First-principles data

the reaction Ru(acac)2(CO)2* → Ru(acac)2(CO)* + CO* on Ru(0001) precovered with 23.9 B per nm², 1.59 nm² cell, acac: acetylacetonate
functional: r²SCAN+rVV10//rev-vdW-DF2
remark: the same calculation in rev-vdW-DF2 missed its lab check on clean surfaces' barriers; the surface itself rearranges; the barrier may be too high, as the path starts above the reactants' lowest state; the saddle has no imaginary mode on a rigid slab; the search may have missed a lower arrangement of the layer
intrinsic activation energy of the surface step, from the adsorbed reactant: 1.13 eV

reaction Al(EtCp)(CH3)* → Al(EtCp)* + CH3* on Al/Ru-terminated RuAl(110)
functional: rev-vdW-DF2
remark: this method missed its lab check; an adsorbate's ring lies on the surface, and has nearly left its metal
intrinsic activation energy of the surface step, from the adsorbed reactant: 0.54 eV

reaction Mo(CH2CHCH2)Cp(CO)2* → Mo(CH2CHCH)Cp(CO)2* + H* on Mo(110) precovered with 9.1 CO per nm², 1.75 nm² cell
functional: rev-vdW-DF2
remark: this method missed its lab check on clean surfaces' barriers
intrinsic activation energy of the surface step, from the adsorbed reactant: 0.50 eV
difference in gas-referenced transition-state energy between the covered and clean surfaces (covered − clean): 1.89 eV

reaction chd* → cyclo[CH2CHCHCHCHCH]* + H* on Rh(111) precovered with 2.5 Me-amd per nm², 1.57 nm² cell, Me-amd: N,N'-dimethylacetamidinate, chd: 1,3-cyclohexadiene
functional: rev-vdW-DF2
remark: this method missed its lab check on clean surfaces' barriers
intrinsic activation energy of the surface step, from the adsorbed reactant: 0.33 eV

reaction Ir(Me-amd)(CO)2* → Ir(Me-amd)(CO)* + CO* on Ir(111) precovered with 5.6 CO per nm², 1.61 nm² cell, Me-amd: N,N'-dimethylacetamidinate
functional: optB88-vdW//rev-vdW-DF2
remark: the same calculation in rev-vdW-DF2 missed its lab check on clean surfaces' barriers; the barrier may be too high, as the path starts above the reactants' lowest state
intrinsic activation energy of the surface step, from the adsorbed reactant: 0.27 eV
energy of the activated complex relative to the reactant in the gas phase: -2.26 eV
difference in gas-referenced transition-state energy between the covered and clean surfaces (covered − clean): 0.95 eV

the reaction Ni(acac)2* → Ni(acac)* + acac* on Al/Ni-terminated NiAl(110) precovered with 7.3 CH3 per nm², 1.64 nm² cell, acac: acetylacetonate
functional: RPBE//rev-vdW-DF2
remark: the layer rearranges into a higher form than its reference, and a lower one may exist; getting through the layer probably has a higher barrier; DFT didn't follow the whole path; the reactant is unbound in this method, so this means little
intrinsic activation energy of the surface step, from the adsorbed reactant: 1.75 eV

reaction Cu(dmap)2* → Cu(CH3N(CH3)CH2C(CH3)O)(dmap)* + H* on Al-terminated θ-CuAl2(001) precovered with 2.7 CH3CH(CH2)CH3 per nm², 1.83 nm² cell, dmap: 1-dimethylamino-2-propoxide
functional: r²SCAN+rVV10//rev-vdW-DF2
remark: the same calculation in rev-vdW-DF2 missed its lab check on clean surfaces' barriers; the surface itself rearranges; the layer rearranges into a higher form than its reference, and a lower one may exist; the search may have missed a lower arrangement of the layer
intrinsic activation energy of the surface step, from the adsorbed reactant: 1.67 eV

reaction HiPr-amd* → iPr-amd* + H* on Al-terminated Ni2Al3(10-11), HiPr-amd: N,N'-diisopropylacetamidine, iPr-amd: N,N'-diisopropylacetamidinate
functional: r²SCAN+rVV10//rev-vdW-DF2
remark: the same calculation in rev-vdW-DF2 missed its lab check
intrinsic activation energy of the surface step, from the adsorbed reactant: 1.10 eV
energy of the activated complex relative to the reactant in the gas phase: -1.34 eV

the reaction SiHI* → SiI* + H* on Co/Si-terminated CoSi2(110)
functional: RPBE//rev-vdW-DF2
remark: the top lies below the separated reactants or products
intrinsic activation energy of the surface step, from the adsorbed reactant: -0.04 eV

the reaction SiH3N(CH3)2* → SiH2N(CH3)2* + H* on Si-terminated NiSi2(111) precovered with 5.2 CH2CHCH2 per nm², 1.15 nm² cell
functional: RPBE//rev-vdW-DF2
remark: the surface itself rearranges; the layer has a lower arrangement that the search missed; the search may have missed a lower arrangement of the layer; the barrier may be too low, as DFT didn't follow the whole path; the reactant is unbound in this method, so this means little
intrinsic activation energy of the surface step, from the adsorbed reactant: 2.48 eV

reaction Si2H6* → 2 SiH3* on Ni/Si-terminated NiSi(111) precovered with 1.9 (Cp) per nm², 1.54 nm² cell
functional: r²SCAN+rVV10//rev-vdW-DF2
remark: the same calculation in rev-vdW-DF2 missed its lab check on clean surfaces' barriers; only an estimate, as no saddle converged
intrinsic activation energy of the surface step, from the adsorbed reactant: 0.36 eV
reverse activation barrier from the separately adsorbed products: 1.96 eV
energy of the activated complex relative to the reactant in the gas phase: -0.10 eV

the reaction Al(N(CH3)2)I2* → Al(N(CH3)2)I* + I* on Al/Cu-terminated η2-CuAl(001) (axes b < c < a)
functional: RPBE//rev-vdW-DF2
intrinsic activation energy of the surface step, from the adsorbed reactant: 0.31 eV
energy of the activated complex relative to the reactant in the gas phase: -1.18 eV